Simulation summary

Task: estimate the PET-OMat-S (machine-learned potential) result for InBSb2 [P3m1].
Answer: elastic constant C$_{44}$ 17.28 GPa, isotropic Poisson ratio (VRH) 0.348, theoretical Vickers hardness (H$_{v}$, empirical model) 2.323 GPa, polycrystalline longitudinal sound velocity 3.339 km/s, transverse elastic wave velocity in the polycrystal 1.612 km/s and Θ$_{D}$ (elastic) 182.3 K

Task: estimate the DFT (PBE) result for tetragonal Co$_{4}$Nb$_{4}$Ge$_{7}$ [I4/mmm, tetragonal].
Answer: calculated gap between occupied and unoccupied bands at the sampled k-points (may overestimate the band gap, reported as 0 below 0.1 eV) 0.00 eV

Q: What does DFT (PBE) give for orthorhombic ZrNiSi$_{2}$ [Pmn2$_{1}$, orthorhombic]?
A: The cell length a is 3.876 Å, the b is 5.719 Å, the unit-cell parameter c is 5.228 Å, the density is 5.905 g/cm³ and the mean nearest-neighbour distance is 2.465 Å.

Task: estimate the DFT-LDA result for tetragonal NaZn$_{2}$Al$_{2}$ [I4/mmm, tetragonal].
Answer: calculated energy band gap 0.00 eV

Q: What does DFT (PBEsol) give for orthorhombic Ba$_{3}$MgSn$_{4}$O$_{12}$ [Pmm2, orthorhombic]?
A: The calculated lowest direct band-gap energy E$_{dir}$ is 1.276 eV.

Task: estimate the DFT-LDA result for rhombohedral TiGaO$_{3}$ [R3c, rhombohedral].
Answer: density 5.540 g/cm³, mean nearest-neighbour distance 1.928 Å, cell length a 5.048 Å, unit-cell parameter c 13.50 Å and average distance from the Ga site to its 6 nearest neighbors 2.017 Å

Q: What does GLLB-SC give for 2H-CuAlO2 [P63/mmc] (at 10 GPa)?
A: The calculated energy band gap is 3.58 eV.

Task: estimate the r2SCAN meta-GGA result for hexagonal CaGa$_{2}$P$_{2}$ [P6$_{3}$/mmc, hexagonal] (remark: without LO-TO splitting).
Answer: highest phonon wavenumber at q = 0 (without LO–TO splitting) 334 1/cm

Task: estimate the r2SCAN meta-GGA result for diamond (carbon) (uniaxially strained by -1.5% along [110]).
Answer: static k value 5.8
Measurements on unstrained C (diamond, Fd-3m) find a static permittivity of 5.58.

Q: What does PET-MAD-S 1.6 (machine-learned potential) give for MoWP3N [Cm, No. 8]?
A: The Voigt–Reuss–Hill shear modulus is 118.1 GPa, the Hill Young's modulus E$_{H}$ is 284.6 GPa, the isotropic Poisson ratio (VRH) is 0.205, the polycrystalline longitudinal sound velocity is 6.327 km/s, the transverse elastic wave velocity in the polycrystal is 3.854 km/s and the Θ$_{D}$ (elastic) is 532.8 K.

Q: What does DFT (PBEsol) give for orthorhombic AgCu$_{5}$Sn$_{2}$ [Pmm2, orthorhombic] (+0.8% isotropic strain within the (001) plane) (remark: doubtful: the k-mesh, or the interpolation on it, may be too coarse)?
A: The energy difference ΔE with respect to the unstrained lattice is 0.833 meV/atom.

Task: estimate the DFT-LDA result for 1T-stannic selenide (ε = +1.5% along [1-100], all other strain components zero) (remark: without LO-TO splitting).
Answer: highest phonon wavenumber at q = 0 (without LO–TO splitting) 241 1/cm

Task: estimate the DFT (PBE) result for orthorhombic silver monobromide (AgBr) [Cmcm, orthorhombic] (using the InBr cell parameters).
Answer: m$_{e}$* 0.24 m0
In the lab, unstrained AgBr (rocksalt, Fm-3m) shows an electron mass of 0.288 m_e (polaron mass, cyclotron resonance).

Q: What does DFT (PBE) give for orthorhombic CsAu$_{2}$Br$_{3}$ [Cmcm, orthorhombic]?
A: The calculated lowest direct band-gap energy E$_{dir}$ is 1.455 eV.

Q: What does GFN1-xTB (tight binding) give for tetragonal GaAl$_{2}$PAs$_{2}$ [I-4m2, tetragonal]?
A: The elastic constant C$_{44}$ is 42.31 GPa.

Task: estimate the r2SCAN meta-GGA result for rhombohedral ordered In$_{0.5}$Al$_{0.5}$P [R3m, rhombohedral] (uniaxially strained by +2.4% along [11-20]).
Answer: mean ε$_{trans}$ -0.632 %

Q: What does DFT (PBE) give for hexagonal ZrCrTl [P6$_{3}$/mmc, hexagonal]?
A: The net magnetic moment μ is 0.00 μB per atom.

Task: estimate the DFT (PBE) result for rhombohedral ScYGa$_{2}$N$_{4}$ [R3m, rhombohedral].
Answer: density 5.978 g/cm³, mean nearest-neighbour distance 2.230 Å, cell length a 3.207 Å and average distance from the Y site to its 6 nearest neighbors 2.352 Å

Task: estimate the DFT-LDA result for TiGeSi [Fdd2].
Answer: cell length a 4.845 Å, b 8.548 Å, unit-cell parameter c 8.301 Å, density 5.742 g/cm³, mean nearest-neighbour distance 2.549 Å and minimum first-shell coordination distance d$_{min}$ of Ge 2.553 Å

Task: estimate the DFT (PBEsol) result for trigonal TiCrAlC [P3m1, trigonal].
Answer: cell length a 2.920 Å, unit-cell parameter c 26.22 Å, density 4.764 g/cm³, mean nearest-neighbour distance 2.176 Å, minimum first-shell coordination distance d$_{min}$ of Al 2.656 Å and longest Al–neighbour distance in the first coordination sphere 2.920 Å

Task: estimate the DFT (PBEsol) result for hexagonal GaNbC$_{2}$ [P6$_{3}$mc, hexagonal] (remark: doubtful: the gap is so narrow that the bands may be inverted).
Answer: m$_{e}$* 0.34 m0

Task: estimate the DFT-LDA result for L12 Pd3Mn [Pm-3m].
Answer: density of electronic states g(E) within roughly 0.2 eV on either side of the Fermi level 1.067 states/eV per atom, spin polarization near the Fermi level -0.94 % and maximum site-projected spin moment 3.732 μ_B
In the lab, Pd3Mn (tetragonal, I4/mmm) shows an ordered moment of 4.1 μB (for Mn, 77 K).

Task: estimate the DFT-LDA result for tetragonal PbSnO$_{2}$Se [P4/mmm, tetragonal].
Answer: average volume per atom 17.5 Å^3/atom

Task: estimate the PET-MAD-S 1.6 (machine-learned potential) result for orthorhombic ordered Hf$_{0.5}$Zr$_{0.5}$NbO$_{4}$ [Pmm2, orthorhombic] (+1% isotropic strain within the (001) plane).
Answer: energy difference ΔE with respect to the unstrained lattice 3.832 meV/atom and average in-plane normal stress (+ tensile, − compressive) 5.637 GPa